Simulation summary

| Crystal | Symmetry | Method | Remark | max. atomic spin moment ms [Bohr magnetons] |
|---|---|---|---|---|
| O₆SbSn₂V | #25 | PBEsol | doubtful | 0.552 |